Computed values

Bi at the coincidence interface of Mo(110) with Ru(0001), one solute atom per 1.05 nm², matched at 15:16 surface cells, rotated by 24.7°, Ru strained by 3% and 0.9% | RPBE (remark: the same calculation in r2SCAN missed its lab check; an idealized interface, with no sites tried inside the Ru) | Rice-Wang strengthening energy per solute atom (positive = strengthening, negative = embrittling), solute remaining on the Ru surface: -3.19 eV
silver at the coincidence-lattice interface between Mo(110) and the N-terminated (000-1) face of wurtzite-structure AlN, one solute atom per 0.84 nm², with AlN strained 1.4% and -0.6% to fit a 6:5 surface-cell match at 19.5° rotation | RPBE (remark: the same calculation in r2SCAN missed its lab check; an idealized interface, with no sites tried inside the AlN; includes a transfer of charge that parted faces wouldn't have) | Rice-Wang change in work of separation per solute atom, solute on the AlN fracture surface (negative if embrittling): -1.11 eV
bare Ru(0001), band of the skeletal bend at CH bonded to two C and Ru (mixed with the skeletal bend at Ru bonded to five C and three Ru; bend of CH bonded to two C and Ru; the highest in wavenumber of 3 such; 2 modes per cell) at the reacting site after the step RuCp2 → Ru(C5H5)* + C5H5*, 1.0 nm² cell | rev-vdW-DF2 (remark: such values missed their lab check in r2SCAN+rVV10; the product may have lower forms) | intensity-weighted centroid of the harmonic frequencies: 805 cm⁻¹
Cl-covered GaN(0001), θ = 0.75 per top Ga atom, one impact of a neutral 15 eV Ar atom, incident along the surface normal, on a trajectory passing 1.42 Å from the Cl atom 1.8 Å above the top and 0.16 Å from the Ga atom 0.1 Å below the top, substrate at 0 K, at the moment of maximum force on the projectile | DFT-r2SCAN (remark: not checked against measurements; one trajectory, not a mean) | potential energy referenced to the undisturbed surface and a distant projectile: 4.94 eV
gaseous Ni(NH2)Cl | ωB97X-D3(BJ) | magnitude of the dipole moment: 4.16 D
polar orthorhombic (Pca21) HfO2 with La on 12.5% of the cation sites and compensating vacancies on 3.12% of the O sites, clamped to the polar phase's (001) plane at 0% biaxial strain, in its own lowest orientation, one quasi-random Hf28La4O62 cell | DFT (LDA) (remark: not checked against measurements) | smallest of the three pseudocubic lattice parameters: 5.049 Å | median of the three pseudocubic lattice parameters: 5.098 Å | longest pseudocubic lattice constant: 5.211 Å
plasma-free ALD of Rh metal on Rh(111) by successive pulses of [RhCl(CO)2]2, O3 and H2, doses: 10 Pa for 2 s then 100 Pa for 10 s then 100 Pa for 10 s, with 5 s purges | a mean-field microkinetic model on optB88-vdW//rev-vdW-DF2 (worse than guessing on published processes) (remark: this model missed its lab check; the model has no sink for the precursor's carbon, so any that stays limits growth; unlimited, CVD-like growth from an endless supply of gas) | net growth per cycle (GPC) of Rh at 400 °C: 170 atoms/nm²
C dangling bond (backed by three Si, a C adatom over a second-layer C) with P in place of the C near the interface of SiO2 on the polar faces of 4H-SiC, 0.4 Å into the a-SiO2 from interface 1, (0001) Si face of 4H-SiC in contact with SiO2 | HISS (remark: one site in one model; shallow levels aren't counted) | equilibrium defect charge at EF − EV = 0, referenced to the 4H-SiC valence band: 2 e | defect charge state with the Fermi level at the conduction band edge of 4H-SiC: 0.00 e
HfZrO4 (Pc), W on Hf's site next to interstitial H, polar orthorhombic phase, Hf and Zr in alternate (001) planes, charge -2, spin 1/2, about C1 symmetry, nucleus: O with 2 Zr at 2.11 to 2.26 Å, 1 Hf at 2.27 Å and 1 W at 2.29 Å, 2.29 Å from the atom with the most spin | PBEsol on HSE06 geometries | Fermi contact hyperfine coupling a_iso of ¹⁷O: -6.91 MHz | A_dip(¹⁷O) (A∥ = A_iso + 2A_dip): -2.55 MHz | ¹⁷O CQ: -1.70 MHz | Voronoi atomic spin population ρ: 0.024 electrons
rutile germanium(IV) oxide, defect pair of a Ga atom occupying a Ge lattice site and a missing O atom, charge 0, spin 1/2, about Cs symmetry, nucleus: O with 3 Ge at 1.86 to 1.91 Å, 1.91 Å from the atom with the most spin | r²SCAN on HSE06 geometries (remark: this charge is never the stable one; in a test radical the isotropic part was over 25% off the all-electron value) | Fermi contact hyperfine coupling a_iso of ¹⁷O: -52.4 MHz | A_dip(¹⁷O) (A∥ = A_iso + 2A_dip): -7.73 MHz
diamond cubic elemental silicon, defect pair of N at a substitutional site and Sn at a substitutional site, net magnetization 1 μB (q = 0), 0 μB (q = -1) | r²SCAN + one-dimensional multiphonon theory with HSE06 coupling (remark: from an extrapolated curve; other routes probably dominate; such values missed their lab check badly, and real capture can be far faster) | direct non-radiative multiphonon capture cross-section for holes at room temperature, defect initially in charge state -1: 3.8e-17 cm²
amorphous GaZnO_x (Ga/Zn = 1/5), Zn atom (bonded to 5 O; to 4 O without the defect; 2.73 Å from the defect) at interstitial H (charge -1; as a hydroxyl; nearest metals Zn at 2.4 Å, Zn at 2.6 Å, Zn at 2.7 Å, Zn at 2.7 Å and Zn at 2.7 Å) | LAK on r²SCAN geometries (remark: such values missed their lab check; a learned potential made the glass; metals trap two of the electrons, and in HSE06 such forms are almost never as stable as charge +1; includes a lasting rearrangement of the glass) | ⁶⁷Zn quadrupole coupling constant (C_Q): -11.2 MHz
a shorted capacitor of polar (Pca21) ZrO2 (001) between W(110) electrodes, 8 cation planes thick, bcc W strained to fit the film, abrupt single-domain model, polarization counted from cubic fluorite, with 1/2 H added for each outermost cation at its top interface, at the bottom electrode | TASK on r²SCAN+rVV10 geometries (remark: the same calculation in r2SCAN+rVV10 missed its lab check; includes any change in the interface's bonding) | electron barrier change ΔΦn upon polarization switching (away from the electrode minus toward it): -0.38 eV
a-GeSe, one N2 molecule, site of lowest insertion energy in one supercell, nearest atom of the unperturbed glass 2.8 Å from its center, tightest contact N–Se 2.94 Å | rev-vdW-DF2 on r²SCAN+rVV10 geometries (remark: not checked against measurements; a learned potential made the glass) | dissolution energy (referenced to the free gas, negative if favorable): 0.34 eV
β-carborundum, K atom occupying a Si lattice site, q = +1, 2 unpaired spins | HSE06 (partly with r²SCAN force constants) + T-matrix (remark: not checked against measurements; the defect's scattering is probably a little low; a charged defect's resonance can depend on the cell's size; leaves out scattering by the defect's spin or reorientation) | lowest-lying phonon scattering resonance frequency, phase-shift derived, sharp or broad: 4.7 THz
(0001) surface of AlN with three fluorine atoms for every four outermost aluminum atoms, surface Al atom (bonded to 3 N and F; 1.8 Å below the adsorbate-free surface's top heavy atom) beside intact adsorbed AlMe2Cl, θ = 1.00 nm⁻² | r²SCAN ΔSCF on r²SCAN+rVV10 geometries (remark: its lab check passed, but had no case like this; the slab has an unscreened polarization field; the slab's own field lowers the top's lines by roughly 0.55 eV against the substrate's; at best metastable, as a reacted form is lower; a bond of the surface opens) | Al 2p3/2 binding energy shift relative to the substrate peak: 0.88 eV | Al 2p3/2 BE shift from the substrate line (initial-state part only): 0.60 eV